First-principles data

Formula  Symmetry  System  Method  Remark  Surface energy [J/m2]
Ti3InN  C2/m, #12  (100) slab, 13.3 Å film  WC  doubtful: it includes the strain energy of another functional's geometry  1.81
W6Ni7  R-3m, #166  (10-11) slab, 12.1 Å film  r²SCAN  -  3.26
Ti3Al7  C2/m, #12  (110) slab, 7.5 Å film  LDA  doubtful: it includes the strain energy of another functional's geometry  1.97
VNbO4  I41/a, #88  (001) slab, 7.6 Å film  r²SCAN  doubtful: the cells may differ in a second way, such as a distortion that only some of them made, so their differences needn't come from the stated change  0.69
Ti4CrGa3  I4/mmm  (100) surface, 8.5 Å film  HSE  doubtful: it includes the strain energy of another functional's geometry  1.96
Cs2NH5  Cm  (010) surface, 8.8 Å film  sX-LDA  doubtful: it includes the strain energy of another functional's geometry  0.18
BaAgAsTe3  P21/m  (110) surface, 11.6 Å film  GGA-PBEsol  -  0.37
Ta3TiC3Si  Cm  (010) surface, 4.6 Å film  r²SCAN  -  3.08
In2GaAs2Sb  P-3m1, #164  (10-10) slab, 13.6 Å film  LDA  doubtful: it includes the strain energy of another functional's geometry  0.74
LaPtGa2Al  Imm2, #44  (100) slab, 12.8 Å film  GGA-PBEsol  -  1.39
Y6RhZn5  Cmmm, #65  (010) slab, 22.2 Å film  optPBE-vdW  doubtful: it includes the strain energy of another functional's geometry  1.17
NaFeO6I  P312, #149  (11-20) slab, 5.0 Å film  GGA-PBEsol  -  0.95
HfTa2NbN4  P3m1  (11-20) surface, 6.0 Å film  PET-OMat-S (machine-learned potential)  -  2.09
Sc8Ta  I4/mmm, #139  (001) slab, 4.5 Å film  HSE03  doubtful: it includes the strain energy of another functional's geometry  1.15
V4AgTe8  F-43m  (001) surface, 16.3 Å film  LDA  doubtful: it includes the strain energy of another functional's geometry  0.52
YAlSi  I41md, #109  (110) slab, 7.2 Å film  GGA-PBEsol  -  1.28
Y2IrSi  Amm2, #38  (010) slab, 6.2 Å film  HSE12  doubtful: it includes the strain energy of another functional's geometry  1.40
Pt4AgCu5  P4/mmm, #123  (101) slab, 8.1 Å film  r²SCAN  -  1.87
K2YO6I  Fm-3m, #225  (110) slab, 8.7 Å film  MACE-MPA-0 (machine-learned potential)  -  1.13
Li2SrSe2  P-3m1, #164  (11-20) slab, 8.6 Å film  TPSS  doubtful: it includes the strain energy of another functional's geometry  0.54
Sc3CP  Cmcm, #63  (110) slab, 10.0 Å film  PET-OMAD-S (machine-learned potential)  -  1.72
GdSeO3Cl  Pnma  (010) surface, 7.0 Å film  r²SCAN  -  0.42
ordered Ga0.6Al0.4P  Imm2, #44  (100) slab, 7.7 Å film  MACE-MPA-0 (machine-learned potential)  -  0.75
rock salt neptunium arsenide  -  (001) slab, 14.3 Å film  r²SCAN  doubtful: the cell isn't fully relaxed  0.46